Calculations on a C atom (bonded to 3 H and N; one of 4 alike) of intact adsorbed Zr(NEtMe)4 on clean (0001) surface of ruthenium (coverage 0.63 per nm²) with RPBE ΔSCF on r2SCAN+rVV10 geometries (remark: its lab check passed, but had no case like this) yield a BE(C 1s) relative to the Fermi edge with single-line experimental calibration of 285.31 eV.